r²SCAN+rVV10 run on NH₂ adsorbate on 4H-SiC(0001̄) with a complete C–H termination layer, intact molecule, surface coverage 1.02 nm^-2 (remark: at best metastable, as a reacted form is lower in r2SCAN+rVV10; a bond of the surface opens) finished: shortest N(adsorbate)-Si(surface) bond length = 1.76 Å, largest Δd(N-H) on adsorption = -0.013 Å
rev-vdW-DF2 run on [CH3][N]1[SiH2]2[N]([CH3])[C]12[CH3] adsorbed on Ni/Si-terminated NiSi(010) (axes b < a < c) (remark: a bond is so stretched that an adsorbate may be little more than its pieces; some starts fell apart, so it may be short-lived) finished: shortest adsorbate-to-substrate N–Si bond distance = 1.87 Å, shortest adsorbate-to-substrate Si–Ni bond distance = 2.25 Å, shortest adsorbate-to-substrate H–Ni bond distance = 1.58 Å, shortest adsorbate-to-substrate C–Si bond distance = 2.04 Å, longest carbon-nitrogen bond length in the adsorbate = 1.53 Å, longest nitrogen-silicon bond length in the adsorbate = 1.99 Å
rev-vdW-DF2 run on CH3CN adsorbed on Si-terminated CoSi2(111) precovered with 5.4 N per nm², 1.12 nm² cell (remark: the surface itself rearranges; the layer has a lower arrangement that the search missed; may include a further rebuilding of the surface; the layer is metastable) finished: shortest adsorbate-to-substrate N–Si bond distance = 1.88 Å, longest carbon-hydrogen bond length in the adsorbate = 1.12 Å, C–C bond length in the adsorbate = 1.43 Å, C–N bond length in the adsorbate = 1.16 Å